Task: estimate the DFT (PBE) result for ordered K<sub>1.5</sub>Li<sub>1.5</sub>P<sub>0.5</sub>As<sub>0.5</sub> in R3m, rhombohedral (ε<sub>biax</sub> = -0.8% in the (0001) plane).
Answer: calculated bandgap 1.1 eV

Q: What does PBE+SOC give for intermetallic Ag<sub>2</sub>CuSn<sub>3</sub> in P6<sub>3</sub>/mmc, hexagonal?
A: The calculated bandgap is 0.0 eV.